According to DFT (r2SCAN), the (11-2) surface of Ta5NbC4 (C2/m) has a work function of 3.96 eV.